DFT results

Within GGA-PBE, a Cd-on-In substitution (CdIn) (site 3 of 6) in monoclinic In6As5Sb (#6) (8.33% Cd-doped) is found to have a unit-cell parameter a of 7.697 Å, a lattice constant b of 4.377 Å, a c-axis lattice parameter of 10.90 Å, an average bond length at the dopant site (4 nearest neighbors) of 2.670 Å and a relative change in mean atomic volume of -0.341 %.

monoclinic Y2TaNbO8 (#5) was studied in r²SCAN, where its computed maximum bandgap in the neighbourhood of the Fermi energy equals 4.061 eV and its computed energy of the lowest unoccupied state relative to the highest occupied state equals 4.061 eV.

Within GGA-PBEsol, the (100) surface of Al3As2Sb (I-4m2) (6.3 Å film) (remark: doubtful: it includes the strain energy of another functional's geometry) is found to have a surface energy γ of 0.75 J m⁻².

Within r2SCAN+rVV10, orthorhombic W2MoGe2Si4 (#42) (remark: doubtful: it includes the strain energy of another functional's geometry) is found to have an E_f of -0.22 eV per atom.

Within GGA-PBE, a hcp Os(10-10) slab (11.9 Å thick film) is found to have a density of electronic states g(E) within roughly 0.2 eV on either side of the Fermi level of 0.914 states/eV per atom.

A neutral H vacancy in KMgH3 (Pm-3m) (40-atom cell) was studied in HSE06@PBE, where its computed maximum bandgap in the neighbourhood of the Fermi energy equals 2.035 eV, its computed energy of the lowest unoccupied state relative to the highest occupied state equals 1.060 eV and its largest atomic spin magnetic moment equals 0.034 μB.

Within GGA-PBE, an orthorhombic In5P3As2(100) slab (#44) (4.3 Å thick film) is found to have an EA of 3.56 eV.

Within SevenNet-l3i5 (machine-learned potential), orthorhombic InGaAl10As12 (#38) is found to have a bulk modulus B of 63 GPa.